[PET-OMat-S (machine-learned potential)] TaNb6 (I4/mmm), neutral Ta-on-Nb antisite (site 2 of 3), 35-atom cell, Ta-rich: ΔEf = 0.00 eV
[PET-OMat-S (machine-learned potential)] AgCu2Al (P4mm), neutral Cu vacancy (9-fold site), 32-atom cell, from the pure elements: ΔEf = 0.63 eV
[PBEsol] SiGe (R3, rhombohedral), neutral antisite Ge on the Si sublattice (next to 2 Ge and 2 Si), 32-atom cell, Ge-rich: ΔEf = 0.26 eV
[r2SCAN+rVV10] KLaIn2Cl6 (R3), neutral Cl vacancy (site 1 of 2), 30-atom cell, from the pure elements (remark: doubtful: it includes the strain energy of another functional's geometry): ΔEf = 4.29 eV
[LDA] KMnCl3 (P-1), neutral Cl vacancy (site 3 of 3), 30-atom cell, from the pure elements (remark: doubtful: it includes the strain energy of another functional's geometry): ΔEf = 4.23 eV
[PBEsol] Y2ScAlN4 (I-4, tetragonal), neutral vacant Al site, 40-atom cell, from the pure elements: ΔEf = 8.94 eV
[rVV10] TiPt2SSe5 (P3m1), neutral Se vacancy (site 2 of 5), 36-atom cell, from the pure elements: ΔEf = 1.68 eV
[HSE06] CdZn2S3 (Imm2, orthorhombic), neutral vacant S site (next to 1 Cd and 3 Zn), 30-atom cell, from the pure elements (remark: doubtful: it includes the strain energy of another functional's geometry): ΔEf = 3.51 eV
[MACE-MPA-0 (machine-learned potential)] gamma-lead tetragermanate, neutral vacant O site (site 5 of 5), 28-atom cell, from the pure elements: ΔEf = 4.01 eV
[MEAM (force field)] nickel (R-3m, rhombohedral), neutral vacancy (site 1 of 2), 27-atom cell, from the pure elements: ΔEf = 1.49 eV
[PET-OMAD-S (machine-learned potential)] Be12Nb (I4/mmm, tetragonal), neutral antisite Be on the Nb sublattice, 52-atom cell, Nb-rich: ΔEf = 3.42 eV
[PET-OMat-S+D3(BJ) (machine-learned potential)] HgZn2SSe2 (I-4m2, tetragonal), neutral S self-interstitial, 30-atom cell, from the pure elements: ΔEf = 0.97 eV
[r²SCAN] TaWMoSe6 (Cm), neutral Se vacancy (site 1 of 6), 27-atom cell, from the pure elements (remark: doubtful: it includes the strain energy of another functional's geometry): ΔEf = 2.89 eV
[PBEsol] La2Pd4NiSb3 (P-4m2, tetragonal), neutral vacant La site, 30-atom cell, from the pure elements: ΔEf = 4.25 eV
[PBEsol] Ga3AlN3As (Pm, monoclinic), neutral vacant Ga site (site 1 of 6), 32-atom cell, from the pure elements: ΔEf = 1.43 eV
[r²SCAN] BaSrPt (P3m1, trigonal), neutral vacant Ba site, 27-atom cell, from the pure elements: ΔEf = 2.56 eV
[r2SCAN+D3(BJ)-ATM] LaRhGa (P4/nmm, tetragonal), neutral vacant La site, 24-atom cell, from the pure elements: ΔEf = 3.08 eV
[SevenNet-0 (machine-learned potential)] HfZrCTe (P-3m1, trigonal), neutral antisite Hf on the Zr sublattice, 32-atom cell, from the pure elements: ΔEf = -0.01 eV
[PET-OMAD-S (machine-learned potential)] Ba4PtPdBr2 (P2/m, monoclinic), neutral antisite Pd on the Br sublattice (site 2 of 2), 32-atom cell, from the pure elements: ΔEf = 3.07 eV
[mBEEF] Y8SnSb3Te4 (R-3m), neutral Sb vacancy, 32-atom cell, from the pure elements (remark: doubtful: it includes the strain energy of another functional's geometry): ΔEf = 3.65 eV
[PET-OMAD-S (machine-learned potential)] Sn3Ge7Si2 (C2), neutral Ge vacancy (site 3 of 6), 36-atom cell, from the pure elements: ΔEf = 2.14 eV
[r²SCAN] HfZr3Zn8 (P3m1, trigonal), neutral vacant Zn site (site 1 of 4), 36-atom cell, from the pure elements: ΔEf = 2.17 eV
[HSE06] AgCu6In (P-6m2), neutral C interstitial, 24-atom cell, from the pure elements (remark: doubtful: it includes the strain energy of another functional's geometry): ΔEf = 3.73 eV
[HSE06] SrAl6HfO12 (C2, monoclinic), neutral vacant Al site (site 4 of 4), 40-atom cell, from the pure elements: ΔEf = 11.01 eV